According to r2SCAN ΔSCF on r2SCAN+rVV10 geometries, a surface O atom (bonded to H and Zn, and to C of the adsorbate; donating an H bond to O; 0.6 Å above the adsorbate-free surface's top heavy atom) beside intact adsorbed HCOOH on hydroxylated wurtzite ZnO(0001), with 5.6 bridging OH per nm² (coverage 0.92 per nm²) (remark: the slab has an unscreened polarization field; at best metastable, as a reacted form is lower; a bond of the surface opens) has an O 1s core-level shift from the substrate line (final-state part only) of 1.27 eV.